Simulation summary

HSE06 on r2SCAN+rVV10 geometries run on V_O at the 180° (010) domain wall in orthorhombic Pca2_1 Hf0.5Zr0.5O2, with the tetragonal pattern reversed and the polar layers in register, which is locally Pbca, cations ordered in planes that alternate along c, charge +1, defect at (0.25, 0.25, 0.25) of the non-polar parent's cell, 4-fold O site, one defect per 53 Å² of wall, wall moving with oxygen crossing the cation plane (remark: not checked against measurements; uncorrected for its images' field, which can attract the wall) finished: energy barrier for the domain wall to step through the defect in the easier direction = 1.049 eV, Eb (wall step through the defect, harder direction) = 1.091 eV, overall energy barrier for the domain wall to pass the defect, easier direction = 1.111 eV, maximum cumulative energy rise as the domain wall passes the defect, harder direction = 1.115 eV
transition-state theory on r2SCAN+rVV10 run on amorphous SiO2 surface with an OH density of 4.1 nm⁻², reaction [C2H3O2]* + Hf(NMe2)4 → NMe2* + [C2H3O2]Hf(NMe2)3 (Hf(NMe2)4 = tetrakis(dimethylamido)hafnium) at a full inhibitor layer of acetic acid (bound by AcOH + OH* → C2H3O2* + H2O; 3.4 per nm²), less one molecule per cell,, 1.45 nm² cell, gas at 10 Pa (remark: not checked against measurements; an unconfirmed saddle; one patch of a glass that a learned potential made; the slab has a lower form; with estimated vibrations) finished: log10 of the prefactor of the reaction from the adsorbed state in s⁻¹ at 250 °C = 13.1, log10 of the rate constant from the adsorbed state in s⁻¹ at 250 °C = 8.8
r2SCAN with semicore states run on amorphous Ga-Zn oxide (Ga:Zn = 2:1), Ga atom (bonded to 5 O at 1.85 to 1.99 Å), defect-free, quenched sample 2 (remark: such values missed their lab check; a learned potential made the glass) finished: ⁷¹Ga quadrupolar coupling constant C_Q = 20.3 MHz
HSE06 on r2SCAN geometries run on amorphous indium-zinc oxide (1:2 In:Zn), O atom (bonded to 2 In and 2 Zn; to 2 In and 1 Zn without the defect; 2.53 Å from the defect) at interstitial H (charge -1; as a hydroxyl; nearest metals Zn at 2.5 Å, Zn at 2.5 Å, Zn at 2.6 Å, Zn at 2.6 Å and In at 2.7 Å) (remark: such values missed their lab check; a learned potential made the glass; it may ionize in a larger cell; metals trap two of the electrons, and in HSE06 such forms are almost never as stable as charge +1) finished: C_Q (e²qQ/h) of ¹⁷O = 2.99 MHz
RPBE//r2SCAN+rVV10 run on clean Mo(110) surface, reaction HfCp(OMe)3 → Hf(C5H5)(OMe)2* + OMe* (HfCp(OMe)3 = (cyclopentadienyl)trimethoxohafnium), 1.12 nm² cell (remark: r2SCAN+rVV10 missed its lab check on barriers) finished: activation energy from the adsorbed state = 0.53 eV, saddle-point energy relative to the isolated reactants = 0.13 eV
a collision-limit estimate on ωB97M-V//PBE0-D3(BJ) run on gas-phase reaction ScCl3(AsH3) → ScCl3 + AsH3 (remark: not checked against measurements) finished: log10 k∞ (s⁻¹), upper bound, 200 °C = 8.9, log10 k∞ (s⁻¹), upper bound, 300 °C = 10.3, log10 k∞ (s⁻¹), upper bound, 400 °C = 11.3
r2SCAN+rVV10 run on clean In2O3(111) slab with the bixbyite structure, reaction In(hfac)* + Hhfac(g) → In(hfac)2* + H* (on O) at a top In atom (originally bonded to 5 O), 1.78 nm² cell (remark: not checked against measurements; a state may be metastable) finished: ligand uptake energy (negative = exothermic) = -1.63 eV
transition-state theory on rev-vdW-DF2//r2SCAN+rVV10 run on clean Cu(111) surface, (cyclopentadienyl)tris(dimethylamido)hafnium adsorbed on a full inhibitor layer of butylamine (bound by BuNH2 → C4H10N* + ½ H2; 6.1 per nm²), 1.48 nm² cell, gas at 10 Pa (remark: not checked against measurements; with estimated vibrations) finished: log10 of the equilibrium fractional coverage by the intact molecule at 250 °C, ignoring reactions = -12.0
DFT-PBEsol run on Bi impurity at the coincidence-matched Cu(111)/Ta(110) (bcc) heterointerface, one solute atom per 0.78 nm², matched at 14:10 surface cells, rotated by 10.2°, Ta strained by 3.1% and -2.7% (remark: the same calculation in r2SCAN missed its lab check; an idealized interface, with no sites tried inside the Ta; the conductor would break within itself first) finished: solute-induced change in the work of separation per solute atom in the Rice-Wang model, solute on the Ta side after fracture (negative = embrittling) = -2.58 eV
r2SCAN+rVV10 run on surface formed by adsorbing HBr on bare MgO(100) at an areal density of 8.5 nm⁻², reaction HBr(g) → HBr(surface, split or whole), 1.41 nm² cell (remark: not checked against measurements; a rebuilt layer, which a real surface needn't reach) finished: mean differential reaction energy over the range from zero to this coverage = -1.33 eV, mean differential reaction energy over the coverage step from 5.7 per nm² to this coverage = -1.23 eV
DFT (r2SCAN) run on polar orthorhombic (Pca21) HfO2 with Sc on 3.12% of the cation sites and Nb on 3.12% of the cation sites, stress-free, one quasi-random Hf30ScNbO64 cell (remark: not checked against measurements) finished: Hill average of the bulk modulus, KH = 217 GPa, modulus of rigidity (Hill average) = 117 GPa
rev-vdW-DF2 run on W(OH)F4* dissociation into WF4* and OH* on W(110) (remark: this method puts whole depositions too far uphill) finished: reaction energy E_rxn, non-interacting separate adsorbates = -0.49 eV
r2SCAN+rVV10 run on ZrCp(NMe2)3 adsorbed on a free monolayer of h-BN, coverage 0.74 per nm², intact (remark: not checked against measurements) finished: adsorbate binding energy Eb (more negative = stronger binding) = -0.68 eV
binary-encounter-Bethe (BEB) theory on Hartree-Fock orbitals with an ωB97M-V threshold run on gaseous SiH2(OMe2), name: (dimethyl ether)dihydridosilicon (remark: not checked against measurements) finished: peak electron-impact TICS = 11.7 Å², position of the maximum in the electron ionisation cross-section = 67 eV
r2SCAN+rVV10//rev-vdW-DF2 run on step Al(C2H5)(ad) + H(ad) → Al(ad) + C2H6(ad) on the Al termination of Al3Ti(110) (remark: the same calculation in rev-vdW-DF2 missed its lab check) finished: reaction barrier referenced to the separately adsorbed reactants = 1.77 eV
transition-state theory on optB88-vdW//r2SCAN+rVV10 run on bare Pt(111), reaction Hf(NEtMe)4 → C12H31HfN4* + H* (by C-H scission; Hf(NEtMe)4 = tetrakis(ethylmethylamido)hafnium), 1.07 nm² cell, gas at 10 Pa (remark: r2SCAN+rVV10 missed its lab check on sticking probabilities; crowded by its periodic images; its electronic state is in doubt; with estimated vibrations) finished: activation energy for reaction out of the adsorbed state from the Arrhenius equation at 250 °C = 0.68 eV, log10 of the rate constant from the adsorbed state in s⁻¹ at 250 °C = 6.5, base-10 logarithm of the reverse rate coefficient in s⁻¹ at 250 °C = 7.2, base-10 logarithm of the reactive sticking coefficient, 250 °C = 0.0
transition-state theory on rev-vdW-DF2//r2SCAN+rVV10 run on amorphous HfO2 surface with an OH density of 6.7 nm⁻², reaction O-H* + HfCp(NMe2)3 → O-Hf(C5H5)(NMe2)2* + HNMe2 (HfCp(NMe2)3 = (cyclopentadienyl)tris(dimethylamido)hafnium) at a full inhibitor layer of butyltrihydroxysilane (bound by Si(nBu)(OH)3 + OH* → SiC4H11O3* + H2O; 4.2 per nm²), 1.19 nm² cell, gas at 10 Pa (remark: not checked against measurements; from a constrained structure, not a true saddle; one patch of a glass that a learned potential made; the reference layer relaxed to a lower form; with estimated vibrations) finished: log10 of the rate constant from the adsorbed state in s⁻¹ at 250 °C = -61.4
RPBE//rev-vdW-DF2 run on the reaction Ta(HBr)(NH)* → Ta(NH)* + HBr* on N-terminated ε-TaN(10-11) (remark: this method puts whole depositions too far uphill) finished: reaction energy E_rxn, non-interacting separate adsorbates = 0.02 eV
DFT (r2SCAN) run on amorphous In-Zn oxide (In:Zn = 1:5), O atom (bonded to 1 In and 3 Zn; 2.88 Å from the defect) at an O vacancy holding two H (charge 0; as two H on metals; the missing O was bonded to 1 In and 3 Zn; nearest metals Zn at 2.0 Å, Zn at 2.1 Å, In at 2.4 Å, Zn at 2.6 Å and Zn at 2.6 Å) (remark: such values missed their lab check; a learned potential made the glass) finished: C_Q (e²qQ/h) of ¹⁷O = -3.49 MHz, EFG asymmetry parameter η = 0.81
r2SCAN-D4//ωB97X-D3(BJ) run on the gas-phase dissociative electron attachment e⁻ + ZnCl2(SMe2) → ZnCl(SMe2)⁻ (as loosely held pieces) + Cl (remark: not checked against measurements) finished: thermochemical threshold at 0 K = 2.83 eV
RPBE//r2SCAN+rVV10 run on clean Pd(111) surface, etch step Cl2(g) → 2 Cl (each on 3 Pd) (Cl2 breaking its Cl-Cl bond), 1.05 nm² cell (remark: not checked against measurements; its electronic state is in doubt) finished: E(product) − E(separated reactants) = -2.40 eV
HSE06 + Boltzmann transport with a constant mean free path run on LiCa2Si3 [Pnnm], r2SCAN structure, axes c < a < b (remark: the same calculation in r2SCAN missed its lab check; so anisotropic that a polycrystal's value can lie far from the mean; numerically unsure, as it hardly conducts in one direction) finished: nH(295 K) from the magnitude of the mean Hall coefficient = 0.600 ×10²² cm⁻³
DFT (r2SCAN) run on CoSi [P213], free-standing 1.75 nm thick (100) film, 32 atomic layers, both faces Co/Si-terminated and cut 1.32 Å above the next Co/Si layer, 300 K, current along the less conductive in-plane <100> axis, by projection on atomic spheres (remark: magnetic here, unlike the bulk, perhaps spuriously; functionals differ widely on its moments) finished: layer-resolved ballistic conductance fraction (layer 1 from the top, Si plane) = 0.6 %, layer-resolved ballistic conductance fraction (layer 2 from the top, Co plane) = 4.1 %, layer-resolved ballistic conductance fraction (layer 3 from the top, Co plane) = 4.5 %, layer-resolved ballistic conductance fraction (layer 4 from the top, Si plane) = 0.2 %, layer-resolved ballistic conductance fraction (layer 5 from the top, Si plane) = 0.2 %, layer-resolved ballistic conductance fraction (layer 6 from the top, Co plane) = 3.3 %
rev-vdW-DF2 run on O2 on the bare nickel (111) surface, coverage 1.20 per nm², intact (remark: at best metastable, as a reacted form is lower in r2SCAN+rVV10) finished: shortest adsorbate–surface O–Ni distance = 1.81 Å